DFT results

CaLaBiO (P4/nmm)
functional: r²SCAN+rVV10
⟨q$_{Bader}$⟩(Ca): 1.45 e
⟨q$_{Bader}$⟩(La): 1.74 e
⟨q$_{Bader}$⟩(Bi): -1.76 e
⟨q$_{Bader}$⟩(O): -1.43 e

NiAs-type MnTe
functional: r2SCAN
⟨q$_{Bader}$⟩(Mn): 1.01 e
⟨q$_{Bader}$⟩(Te): -1.01 e

Zn$_{11}$InGa (C2/m)
functional: r2SCAN
⟨q$_{Bader}$⟩(Zn): -0.01 e
⟨q$_{Bader}$⟩(In): 0.25 e
⟨q$_{Bader}$⟩(Ga): -0.13 e

CrMnPt$_{6}$ (P4/mmm)
functional: r2SCAN
⟨q$_{Bader}$⟩(Cr): 1.19 e
⟨q$_{Bader}$⟩(Mn): 1.12 e
⟨q$_{Bader}$⟩(Pt): -0.39 e